the gas-phase dissociation TeEtF → TeEt + F; r2SCAN-D4//ωB97X-D3(BJ) (remark: not checked against measurements); bond dissociation energy (BDE) at 0 K 3.56 eV
the gas-phase dissociation InMe(NEt2) → InMe + NEt2; r2SCAN-D4//ωB97X-D3(BJ) (remark: not checked against measurements); bond dissociation energy (BDE) at 0 K 1.05 eV
unimolecular decomposition of IrOCl4(g) to IrCl4(g) and O(g); B2GP-PLYP-D3(BJ)//ωB97X-D3(BJ) (remark: not checked against measurements); bond dissociation energy (BDE) at 0 K 3.28 eV
gas-phase dissociation MgCl(SMe) → Mg(SMe) + Cl; ωB97M-V//ωB97X-D3(BJ) (remark: not checked against measurements); bond dissociation energy (BDE) at 0 K 4.84 eV
the gas-phase dissociation TaO2(OH) → TaO(OH) + O; B2GP-PLYP-D3(BJ)//ωB97X-D3(BJ) (remark: not checked against measurements); bond dissociation energy (BDE) at 0 K 6.81 eV
gas-phase dissociation NEtMe2 → (CH3)2NCHCH3 + H, parent molecule: ethyldimethylamine; PBE0-D3(BJ)//ωB97X-D3(BJ) (remark: not checked against measurements); bond dissociation energy (BDE) at 0 K 3.68 eV
gas-phase dissociation TaCl4(acac) → TaCl4 + acac, acac: acetylacetonato; B2GP-PLYP-D3(BJ)//ωB97X-D3(BJ) (remark: not checked against measurements); bond dissociation energy (BDE) at 0 K 4.64 eV
the gas-phase dissociation HfF4(C2H4) → HfF3(C2H4) + F; ωB97M-V//ωB97X-D3(BJ) (remark: not checked against measurements); bond dissociation energy (BDE) at 0 K 6.12 eV
gas-phase dissociation Ti(OiPr)4 → Ti(OiPr)3 + OiPr; r2SCAN-D4//ωB97X-D3(BJ) (remark: not checked against measurements); bond dissociation energy (BDE) at 0 K 4.20 eV
gas-phase dissociation Zr(OiPr)2 → Zr(OiPr) + OiPr; ωB97M-V//ωB97X-D3(BJ) (remark: not checked against measurements; a ground state's spin is unsure; spin-contaminated); bond dissociation energy (BDE) at 0 K 4.94 eV
S–I bond in gas-phase SI; ωB97M-V//ωB97X-D3(BJ) (remark: not checked against measurements); bond dissociation energy (BDE) at 0 K 2.16 eV
gas-phase dissociation TeCl(NMe2) → Te(NMe2) + Cl; B2GP-PLYP-D3(BJ)//ωB97X-D3(BJ) (remark: not checked against measurements); bond dissociation energy (BDE) at 0 K 2.67 eV
gas-phase dissociation BMe(AsH3) → B(AsH3) + CH3; B2GP-PLYP-D3(BJ)//ωB97X-D3(BJ) (remark: not checked against measurements; a ground state's spin is unsure); bond dissociation energy (BDE) at 0 K 3.69 eV
gas-phase dissociation Ga(vinyl)3 → Ga(vinyl)2 + C2H3; B2GP-PLYP-D3(BJ)//ωB97X-D3(BJ) (remark: not checked against measurements); bond dissociation energy (BDE) at 0 K 3.66 eV
gas-phase dissociation RhCp(CO)(NMe3) → RhCp(NMe3) + CO; B2GP-PLYP-D3(BJ)//ωB97X-D3(BJ) (remark: not checked against measurements); bond dissociation energy (BDE) at 0 K 2.61 eV
gas-phase dissociation SiBr(OMe)2 → Si(OMe)2 + Br; ωB97M-V//ωB97X-D3(BJ) (remark: not checked against measurements); bond dissociation energy (BDE) at 0 K 1.84 eV
the gas-phase dissociation Rh(SiH3) → Rh + SiH3; PBE0-D3(BJ)//ωB97X-D3(BJ) (remark: not checked against measurements; a ground state's spin is unsure; an atom's spin-orbit lowering may be too small); bond dissociation energy (BDE) at 0 K 2.79 eV
Mg–O bond in gas-phase MgO; ωB97M-V//ωB97X-D3(BJ) (remark: not checked against measurements; spin-contaminated); bond dissociation energy (BDE) at 0 K 2.10 eV
gas-phase La(NH2)3 fragmentation yielding La(NH2)2 and NH2; ωB97M-V//ωB97X-D3(BJ) (remark: not checked against measurements); bond dissociation energy (BDE) at 0 K 4.11 eV
unimolecular decomposition of SiHCl2I(g) to SiHCl2(g) and I(g); CCSD(T)//ωB97X-D3(BJ) (remark: not checked against measurements); bond dissociation energy (BDE) at 0 K 3.11 eV
dissociation of gaseous Ga(OH2) into Ga and H2O; r2SCAN-D4//ωB97X-D3(BJ) (remark: not checked against measurements); bond dissociation energy (BDE) at 0 K 0.24 eV
unimolecular decomposition of WO2Cl2(g) to WO2Cl(g) and Cl(g); ωB97M-V//ωB97X-D3(BJ) (remark: not checked against measurements); bond dissociation energy (BDE) at 0 K 4.54 eV
unimolecular decomposition of NClBr(g) to NCl(g) and Br(g); B2GP-PLYP-D3(BJ)//ωB97X-D3(BJ) (remark: not checked against measurements); bond dissociation energy (BDE) at 0 K 1.36 eV
the gas-phase dissociation Co(CO)(NO)(OH2) → Co(NO)(OH2) + CO; r2SCAN-D4//ωB97X-D3(BJ) (remark: not checked against measurements); bond dissociation energy (BDE) at 0 K 2.03 eV